Computed values

[r2SCAN on HSE06 geometries] A-type lanthanum oxide, lanthanum vacancy, charge -2, spin 1/2, about Cs symmetry, nucleus: La with 7 O at 2.30 to 2.96 Å, 2.86 Å from the atom with the most spin, mean of 2 alike (remark: this charge is never the stable one; the state is in doubt; the isotropic part lacks core polarization): isotropic part of the ¹³⁹La hyperfine tensor = -25.1 MHz, ¹³⁹La dipolar hyperfine term A_dip (A∥ = A_iso + 2A_dip) = -1.93 MHz